low-density a-InGaZnO4 (ρ = 5.53 g/cm³), O atom (bonded to 1 In, 1 Ga and 1 Zn; 3.86 Å from the defect) at interstitial H (charge -1; as a hydroxyl; nearest metals Zn at 2.3 Å, Zn at 2.4 Å, Ga at 3.0 Å, In at 3.0 Å and Zn at 3.0 Å) by DFT-r2SCAN (remark: such values missed their lab check; a learned potential made the glass; metals trap two of the electrons, and in HSE06 such forms are almost never as stable as charge +1; includes a lasting rearrangement of the glass) → ¹⁷O QCC (C_Q) 5.73 MHz, asymmetry parameter of the nuclear quadrupole interaction 0.60